DFT results

Tl₂Cu₂ThTe₄ [C2/m, monoclinic] by r2SCAN+rVV10 => EFG tensor eigenvalue Vzz for Th 4.23 ×10²¹ V/m², EFG asymmetry parameter η at the Th site 0.67, magnitude of e²qQ/h at the Th site 318 MHz, frequency of the uppermost Th NQR line 88.9 MHz
ZrTaC [P3m1, trigonal] by r²SCAN => EFG tensor eigenvalue Vzz for Zr -2.95 ×10²¹ V/m², EFG asymmetry parameter η at the Zr site 0.00, magnitude of e²qQ/h at the Zr site 12.5 MHz, frequency of the uppermost Zr NQR line 3.76 MHz, EFG tensor eigenvalue Vzz for Ta 0.31 ×10²¹ V/m², EFG asymmetry parameter η at the Ta site 0.00
Tl₂AgPSe₄ [I4̄, tetragonal] by r2SCAN+rVV10 => EFG tensor eigenvalue Vzz for Ag 9.16 ×10²¹ V/m², EFG asymmetry parameter η at the Ag site 0.00, EFG tensor eigenvalue Vzz for P 0.196 ×10²¹ V/m², EFG asymmetry parameter η at the P site 0.00, EFG tensor eigenvalue Vzz for Se 42.9 ×10²¹ V/m², EFG asymmetry parameter η at the Se site 0.17
YIrPdGe₂ [I4̄m2, tetragonal] by r²SCAN => EFG tensor eigenvalue Vzz for Ge -4.28 ×10²¹ V/m², EFG asymmetry parameter η at the Ge site 0.66, magnitude of e²qQ/h at the Ge site 20.3 MHz, frequency of the uppermost Ge NQR line 3.26 MHz